We ran ωB97M-V without VV10//ωB97X-D3(BJ) on gaseous TiCl3 (name: titanium trichloride) (remark: not checked against measurements) and found that its mean static electronic polarizability volume α′ is 11.4 Å^3.
We ran HSE06-D3//r2SCAN+rVV10 on MoCl5 adsorbed on α-cristobalite SiO2(101) with 2.4 OSiMe3 and 2.4 OH per nm² (coverage 0.61 per nm², intact) (remark: not checked against measurements; distant slab atoms move, so it may depend on the cell's size; one of several forms of this termination) and found that its adsorption energy (negative if bound) is -0.91 eV.